First-principles data

We ran DFT (r2SCAN) on Al₆AsSb₅ (#6) (uniaxially strained by +3% along [100], zero transverse strain) and found that its CBM effective mass is 0.15 m_e.

We ran DFT (PBE) on MoSe₂Te₂W (#187) and found that its CBM effective mass is 0.69 m_e.